Simulation summary

formula; space group; functional; volume per atom [Å3/atom]
GaInAsBi; Pmm2; PET-OMat-S (machine-learned potential); 31.6